First-principles data

We ran r2SCAN on YPd4AuAl2 (space group I4/mmm) and found that its reflectance (450 nm) is 52 %, its reflectance (550 nm) is 52 %, its reflectance (633 nm) is 49 % and its reflectance (650 nm) is 50 %. We ran r²SCAN+rVV10 on CeBiNSe2 (space group P4/nmm) and found that its energy of formation is -1.16 eV/atom.